DFT results

At the r2SCAN level, Ba1 Pd2 Zn1 (R-3m) shows a modulus of the palladium nuclear quadrupole coupling e²Qq/h of 155 MHz, a highest-frequency Pd NQR line of 46.4 MHz, an electric field gradient V_zz at Zn of 7.91 ×10²¹ V/m², a η_Q(Zn) of 0.00, a modulus of the zinc nuclear quadrupole coupling e²Qq/h of 23.3 MHz and a highest-frequency Zn NQR line of 7.00 MHz.

At the r2SCAN level, CuGa2Se3S (P1) shows a modulus of the sulfur nuclear quadrupole coupling e²Qq/h of 15.9 MHz and a highest-frequency S NQR line of 8.46 MHz.